We ran DFT (r2SCAN) on a two-dimensional (2D) nanosheet of vanadyl molybdate (VMoO5) (+2% uniaxial strain in its plane, at right angles to a shortest lattice vector, other dimensions held) (remark: doubtful) and found that its net magnetic moment is 0.1 μB/atom.

When hexagonal Bi3Sr5 (#193) (+1.5% uniaxial strain along [11-20]) is calculated with DFT (PBEsol), the lattice constant a is 9.656 Å, the lattice constant c is 7.379 Å, the density is 5.885 g/cm³, the mean distance to the nearest neighbour is 3.363 Å, the shortest distance from Sr to its first shell of neighbours is 3.304 Å and the longest distance from Sr to its first shell of neighbours is 4.142 Å. As measured, unstrained Bi3Sr5 (Mn5Si3 type, P63/mcm) has a = 9.63, c = 7.67 Å and a density of 5.77 g/cm³ (X-ray diffraction).

We ran DFT (PBEsol) on orthorhombic AlAuMn2 (#47) (+0.75% biaxial strain in the (001) plane) and found that its density of states within about 0.2 eV of the Fermi level is 0.808 states/eV per atom, its mean Fermi velocity is 3.061 10⁵ m/s, its spin polarisation near the Fermi level is -46.63 %, its largest spin moment on one atom is 2.965 μB, its energy relative to the unstrained cell is 0.956 meV/atom and its mean in-plane stress, positive in tension is 1.527 GPa.

We ran PW91 on cubic Mo3Pt (#221) and found that its Poisson's ratio (Hill average) is 0.307, its longitudinal speed of sound in a polycrystal is 5.668 km/s, its transverse speed of sound in a polycrystal is 2.989 km/s and its elastic Debye temperature is 398.3 K.